Simulation summary

Q: What does r²SCAN+rVV10 give for the etch step (*O)SiF3 + CH3F(g) → *OCH3 + SiF4(g) (CH3F breaking the last Si-O back bond; once the site has reacted with 1 HF) on amorphous SiO2 with 4.1 × 10¹⁴ F atoms/cm² (at the Si that starts bonded to F at 1.56, F at 1.57, F at 1.57 and O at 1.61 Å, whose 1.61 Å bond breaks, 1.45 nm² cell) (remark: this method missed its lab check on barriers; one patch of a glass that a learned potential made; one site of one small amorphous model; the surface is metastable, as it has a lower form)?
A: The activation energy Ea with respect to the adsorbed reactant state is 2.18 eV, the TS energy relative to isolated reactants is 1.96 eV, the reverse activation barrier with respect to the adsorbed final state is 2.43 eV and the effective activation energy Ea,eff (largest rise from any state to any subsequent state, desorption included) is 2.18 eV.

Q: What does r²SCAN+rVV10 give for the reaction Si3H8(g) + H* → SiH3* + Si2H6(g) (exchange with a surface group; the molecule's Si atom gives one of its own H atoms to the leaving group, and takes the surface's) at a surface Si atom on H-covered Si(111) (1.15 nm² cell) (remark: not checked against measurements; a higher saddle may lie on the way)?
A: The energy barrier measured from the adsorbed state is 1.82 eV, the ETS relative to separated reactants is 1.55 eV, the Eb,rev referenced to the adsorbed products is 2.03 eV and the Ea,overall incl. desorption (largest energy increase from any state to a later one) is 1.82 eV.

Task: estimate the RPBE//r²SCAN+rVV10 result for the reaction C5HF6O2* + H2O → Hhfac + OH* at a full inhibitor layer of hexafluoroacetylacetone (enol) (bound by Hhfac → C5HO2F6* + ½ H2; 2.5 per nm²) on bare Ru(0001) (1.57 nm² cell) (remark: r2SCAN+rVV10 missed its lab check on layers' densities and losses; includes a rearrangement of the surface).
Answer: reaction barrier from the adsorbed state 1.07 eV

Q: What does rev-vdW-DF2//r²SCAN+rVV10 give for the reaction O-H* + AlMe2(OiPr) → O-AlMe2* + iPrOH (first ligand exchange) on hydroxylated α-Al2O3(0001), with 15.3 bridging OH per nm² (1.37 nm² cell) (remark: r2SCAN+rVV10 missed its lab check on barriers)?
A: The reaction barrier with respect to the adsorbed initial state is 0.54 eV, the TS energy relative to isolated reactants is -1.50 eV, the reverse activation barrier Ea,r with respect to the adsorbed products is 0.32 eV and the overall ΔE‡ including the desorption step (greatest rise from any state to any that follows it) is 1.50 eV.

Task: estimate the ωB97M-V//r²SCAN+rVV10 result for the reaction C6H6N* + H2 → aniline + H* at a full inhibitor layer of aniline (bound by aniline + OH* → C6H6N* + H2O; 4.2 per nm²) on a-HfO2 (6.7 OH/nm²) (1.19 nm² cell) (remark: r2SCAN+rVV10 missed its lab check on layers' densities and losses; a lower path may exist; one patch of a glass that a learned potential made).
Answer: reaction barrier from the adsorbed state 1.14 eV and ETS relative to the separated reactants 1.02 eV

Task: estimate the rev-vdW-DF2//r²SCAN+rVV10 result for the etch step (*N)2(*NH)Si(NH2) + HF(g) → (*N)2SiF(NH2)···*NH2 (HF adding across the Si-N back bond (to *NH)) on amorphous Si3N4 functionalized with NH2 (4.3/nm²) and NH (4.3/nm²) (at the Si that starts bonded to N at 1.71, N at 1.71, N at 1.81 and N at 1.85 Å, 1.16 nm² cell) (remark: r2SCAN+rVV10 missed its lab check on barriers; a lower path may exist; its edge-sharing tetrahedra may be unusually reactive; one patch of a glass that a learned potential made; one site of one small amorphous model; the surface is metastable, as it has a lower form).
Answer: activation energy Ea with respect to the adsorbed reactant state 1.57 eV and TS energy relative to isolated reactants 0.67 eV

Q: What does RPBE//r²SCAN+rVV10 give for the etch step (*GeH)(*Si)2SiF + HF(g) → (*Si)2SiF2 + *GeH2 (HF breaking the Si-Ge dimer bond) on Si0.5Ge0.5(100)-(2×1), with one H on each dimer atom (at the Si that starts bonded to F at 1.62, Si at 2.35, Si at 2.36 and Ge at 2.46 Å, whose 2.46 Å bond breaks, 1.22 nm² cell) (remark: r2SCAN+rVV10 missed its lab check on barriers; one random arrangement of the alloy)?
A: The activation energy Ea with respect to the adsorbed reactant state is 1.36 eV, the TS energy relative to isolated reactants is 1.31 eV and the backward barrier is 2.25 eV.

Task: estimate the r²SCAN+rVV10 result for the reaction SiH4(g) → SiH3* + H* (dissociative adsorption; SiH3 goes to the Ge atom and H to the Sn atom) at the two atoms of one dimer (bare Ge and bare Sn) on otherwise H-passivated Ge(001)-2×1 surface (2.56 nm² cell) (remark: this method missed its lab check on barriers).
Answer: energy barrier measured from the adsorbed state 1.46 eV, ETS relative to separated reactants 1.15 eV, reverse activation barrier Ea(rev) 2.48 eV and ΔE‡_overall, largest rise from any state to a subsequent one 1.46 eV